Within r2SCAN, LaYNi2Si4 (Amm2) is found to have a La 5d contribution to N(EF) in states per eV per La atom of 0.47, a La 4f contribution to N(EF) in states per eV per La atom of 0.082, an Y 4d contribution to N(EF) in states per eV per Y atom of 0.46, a Ni 3d contribution to N(EF) in states per eV per Ni atom of 0.35 and a Si 3p contribution to N(EF) in states per eV per Si atom of 0.21.
Within r2SCAN, ZrTi3Ni2 (C2/m) is found to have a Zr 4d contribution to N(EF) in states per eV per Zr atom of 0.78, a Ti 3d contribution to N(EF) in states per eV per Ti atom of 0.92 and a Ni 3d contribution to N(EF) in states per eV per Ni atom of 0.34.
Within r2SCAN, Mg4Au3As (R-3m) is found to have an Au 5d contribution to N(EF) in states per eV per Au atom of 0.042, an As 4s contribution to N(EF) in states per eV per As atom of 0.028 and an As 4p contribution to N(EF) in states per eV per As atom of 0.34.
Within r2SCAN, CuAg9Au2 (P-1) is found to have a Cu 3d contribution to N(EF) in states per eV per Cu atom of 0.079, an Ag 4d contribution to N(EF) in states per eV per Ag atom of 0.039 and an Au 5d contribution to N(EF) in states per eV per Au atom of 0.070.
Within r2SCAN, Cu4SiP10 (R3m) is found to have a Cu 3d contribution to N(EF) in states per eV per Cu atom of 0.032, a Si 3p contribution to N(EF) in states per eV per Si atom of 0.020 and a P 3p contribution to N(EF) in states per eV per P atom of 0.030.
Within r2SCAN, Ti2AlSi3 (Amm2) is found to have a Ti 3d contribution to N(EF) in states per eV per Ti atom of 0.72, an Al 3p contribution to N(EF) in states per eV per Al atom of 0.11 and a Si 3p contribution to N(EF) in states per eV per Si atom of 0.081.
La2Al17 (R-3m) was studied in r2SCAN, where its La 5d contribution to N(EF) in states per eV per La atom equals 0.83, its La 4f contribution to N(EF) in states per eV per La atom equals 0.15 and its Al 3p contribution to N(EF) in states per eV per Al atom equals 0.29.
Mg3Pt2Sn (Pmc2_1) was studied in r2SCAN, where its Pt 5d contribution to N(EF) in states per eV per Pt atom equals 0.16, its Sn 5s contribution to N(EF) in states per eV per Sn atom equals 0.073 and its Sn 5p contribution to N(EF) in states per eV per Sn atom equals 0.57.
Within r2SCAN, Sc5SiSe4 (I4/m) is found to have a Sc 3d contribution to N(EF) in states per eV per Sc atom of 0.84, a Si 3p contribution to N(EF) in states per eV per Si atom of 0.078 and a Se 4p contribution to N(EF) in states per eV per Se atom of 0.060.
CoMn2RuN4 (P1) was studied in r2SCAN, where its Co 3d contribution to N(EF) in states per eV per Co atom equals 0.52, its Mn 3d contribution to N(EF) in states per eV per Mn atom equals 0.64, its Ru 4d contribution to N(EF) in states per eV per Ru atom equals 0.66 and its N 2p contribution to N(EF) in states per eV per N atom equals 0.19.
CrGeSe4 (C2/m) was studied in r²SCAN+rVV10, where its Cr 3d contribution to N(EF) in states per eV per Cr atom equals 0.33, its Ge 4s contribution to N(EF) in states per eV per Ge atom equals 0.008, its Ge 4p contribution to N(EF) in states per eV per Ge atom equals 0.055 and its Se 4p contribution to N(EF) in states per eV per Se atom equals 0.53.
Sc5P2 (P-1) was studied in r2SCAN, where its Sc 3d contribution to N(EF) in states per eV per Sc atom equals 0.87 and its P 3p contribution to N(EF) in states per eV per P atom equals 0.064.
BaIrZnAl2 (P4/mmm) was studied in r2SCAN, where its Ba 5d contribution to N(EF) in states per eV per Ba atom equals 1.04, its Ir 5d contribution to N(EF) in states per eV per Ir atom equals 0.40, its Zn 3d contribution to N(EF) in states per eV per Zn atom equals 0.009 and its Al 3p contribution to N(EF) in states per eV per Al atom equals 0.23.
Sr2Mg12Sn7 (P-6) was studied in r2SCAN, where its Sr 4d contribution to N(EF) in states per eV per Sr atom equals 0.099, its Sn 5s contribution to N(EF) in states per eV per Sn atom equals 0.008 and its Sn 5p contribution to N(EF) in states per eV per Sn atom equals 0.26.
Mn2NbSe6 (C2/m) was studied in r²SCAN+rVV10, where its Mn 3d contribution to N(EF) in states per eV per Mn atom equals 0.30, its Nb 4d contribution to N(EF) in states per eV per Nb atom equals 0.74 and its Se 4p contribution to N(EF) in states per eV per Se atom equals 0.26.
Ca3Cu3Ge (C2/m) was studied in r2SCAN, where its Ca 3d contribution to N(EF) in states per eV per Ca atom equals 0.39, its Cu 3d contribution to N(EF) in states per eV per Cu atom equals 0.087, its Ge 4s contribution to N(EF) in states per eV per Ge atom equals 0.023 and its Ge 4p contribution to N(EF) in states per eV per Ge atom equals 0.69.
Within r2SCAN, BaCu3In3 (Pmmn) is found to have a Ba 5d contribution to N(EF) in states per eV per Ba atom of 0.46, a Cu 3d contribution to N(EF) in states per eV per Cu atom of 0.085, an In 5s contribution to N(EF) in states per eV per In atom of 0.057 and an In 5p contribution to N(EF) in states per eV per In atom of 0.42.
Within r2SCAN, Hf3NiIr2GaAl2 (Amm2) is found to have a Hf 5d contribution to N(EF) in states per eV per Hf atom of 0.33, a Ni 3d contribution to N(EF) in states per eV per Ni atom of 0.20, an Ir 5d contribution to N(EF) in states per eV per Ir atom of 0.23, a Ga 4s contribution to N(EF) in states per eV per Ga atom of 0.009, a Ga 4p contribution to N(EF) in states per eV per Ga atom of 0.21 and an Al 3p contribution to N(EF) in states per eV per Al atom of 0.20.
Ag3Zn2Al (Cmmm) was studied in r2SCAN, where its Ag 4d contribution to N(EF) in states per eV per Ag atom equals 0.033, its Zn 3d contribution to N(EF) in states per eV per Zn atom equals 0.004 and its Al 3p contribution to N(EF) in states per eV per Al atom equals 0.31.
NbNiAl (I4mm) was studied in r2SCAN, where its Nb 4d contribution to N(EF) in states per eV per Nb atom equals 0.63, its Ni 3d contribution to N(EF) in states per eV per Ni atom equals 0.65 and its Al 3p contribution to N(EF) in states per eV per Al atom equals 0.15.
Within r²SCAN+rVV10, In7GaBi2 (C2/c) is found to have an In 5s contribution to N(EF) in states per eV per In atom of 0.11, an In 5p contribution to N(EF) in states per eV per In atom of 0.26, a Ga 4s contribution to N(EF) in states per eV per Ga atom of 0.086, a Ga 4p contribution to N(EF) in states per eV per Ga atom of 0.30, a Bi 6s contribution to N(EF) in states per eV per Bi atom of 0.045 and a Bi 6p contribution to N(EF) in states per eV per Bi atom of 0.43.
Within r2SCAN, La3CuAl4 (Pmmn) is found to have a La 5d contribution to N(EF) in states per eV per La atom of 0.93, a La 4f contribution to N(EF) in states per eV per La atom of 0.078, a Cu 3d contribution to N(EF) in states per eV per Cu atom of 0.095 and an Al 3p contribution to N(EF) in states per eV per Al atom of 0.37.
Within r2SCAN, FeRhGe2 (Pmc2_1) is found to have a Fe 3d contribution to N(EF) in states per eV per Fe atom of 0.83, a Rh 4d contribution to N(EF) in states per eV per Rh atom of 0.38, a Ge 4s contribution to N(EF) in states per eV per Ge atom of 0.039 and a Ge 4p contribution to N(EF) in states per eV per Ge atom of 0.18.
Er4Ni2InGe4 (C2/m) was studied in r2SCAN, where its Er 5d contribution to N(EF) in states per eV per Er atom equals 0.33, its Ni 3d contribution to N(EF) in states per eV per Ni atom equals 0.38, its In 5s contribution to N(EF) in states per eV per In atom equals 0.013, its In 5p contribution to N(EF) in states per eV per In atom equals 0.15, its Ge 4s contribution to N(EF) in states per eV per Ge atom equals 0.012 and its Ge 4p contribution to N(EF) in states per eV per Ge atom equals 0.16.
PdAg6Zn10 (P-31m) was studied in r2SCAN, where its Pd 4d contribution to N(EF) in states per eV per Pd atom equals 0.12, its Ag 4d contribution to N(EF) in states per eV per Ag atom equals 0.030 and its Zn 3d contribution to N(EF) in states per eV per Zn atom equals 0.004.
Within r2SCAN, CoNi (R-3m) is found to have a Co 3d contribution to N(EF) in states per eV per Co atom of 0.98 and a Ni 3d contribution to N(EF) in states per eV per Ni atom of 0.83.
Within r2SCAN, Ti3Co2In3 (P-62m) is found to have a Ti 3d contribution to N(EF) in states per eV per Ti atom of 0.73, a Co 3d contribution to N(EF) in states per eV per Co atom of 0.37, an In 5s contribution to N(EF) in states per eV per In atom of 0.017 and an In 5p contribution to N(EF) in states per eV per In atom of 0.22.
CrPd8Au2 (C2/m) was studied in r2SCAN, where its Cr 3d contribution to N(EF) in states per eV per Cr atom equals 1.69, its Pd 4d contribution to N(EF) in states per eV per Pd atom equals 1.13 and its Au 5d contribution to N(EF) in states per eV per Au atom equals 0.25.
Within r2SCAN, LaCoGa2 (Cmmm) is found to have a La 5d contribution to N(EF) in states per eV per La atom of 0.59, a La 4f contribution to N(EF) in states per eV per La atom of 0.074, a Co 3d contribution to N(EF) in states per eV per Co atom of 0.79, a Ga 4s contribution to N(EF) in states per eV per Ga atom of 0.013 and a Ga 4p contribution to N(EF) in states per eV per Ga atom of 0.37.
Ti4V2Mo5 (P-1) was studied in r2SCAN, where its Ti 3d contribution to N(EF) in states per eV per Ti atom equals 1.08, its V 3d contribution to N(EF) in states per eV per V atom equals 1.09 and its Mo 4d contribution to N(EF) in states per eV per Mo atom equals 0.58.
Within r2SCAN, WCr5 (Cmmm) is found to have a W 5d contribution to N(EF) in states per eV per W atom of 0.16 and a Cr 3d contribution to N(EF) in states per eV per Cr atom of 0.12.
MgTiRuRh (F-43m) was studied in r2SCAN, where its Ti 3d contribution to N(EF) in states per eV per Ti atom equals 0.79, its Ru 4d contribution to N(EF) in states per eV per Ru atom equals 0.57 and its Rh 4d contribution to N(EF) in states per eV per Rh atom equals 0.35.